First-principles data

Nb (space group Im-3m), -1.6% biaxial strain in the (110) plane by HISS+SOC => density of states within about 0.2 eV of the Fermi level 1.203 states/eV per atom, mean Fermi velocity 6.754 10⁵ m/s, energy relative to the unstrained cell 5.932 meV/atom, mean in-plane stress, positive in tension -3.192 GPa
Au4CuBi4 (space group I-42m), under an applied pressure of 4 GPa by vdW-DF3-opt1 => volume 23 Å³ per atom
Sc2Au4Cd3 (space group P-3m1) by SOGGA => density of states within about 0.2 eV of the Fermi level 0.496 states/eV per atom
vacancy-ordered double perovskite Rb2SeBr6 (space group Fm-3m), +1.2% uniaxial strain along [111] by LAK => hole mass (harmonic mean over directions) 1.879 m_e
Al4N3P (space group Cm) by r2SCAN meta-GGA => volume 13 Å³ per atom
V4WIr5 (space group P4/mmm) by TM (remark: doubtful: it includes the strain energy of another functional's geometry) => formation energy -0.4 eV per atom
TiMn2Mg (space group P4/mmm) by WC (remark: doubtful) => volume 14 Å³ per atom
Pt2HfGe2 (space group I4/mmm) by r2SCAN meta-GGA => volume 17 Å³ per atom
LaFCl2 (space group R3m) by rev-vdW-DF2 => electron effective mass 2.12 electron masses
Mg2CdSe2Te (space group Cmc2_1) by HSE06 hybrid DFT => volume 29 Å³ per atom
Rh3Co (space group Pm-3m), uniaxial strain ε = +1.5% along [110] by DFT-LDA (remark: doubtful) => energy relative to the unstrained cell 3.941 meV/atom, uniaxial stress, positive in tension 6.295 GPa
TaNb4VC3 (space group Cm) by revTPSS => theoretical band gap 0.0 eV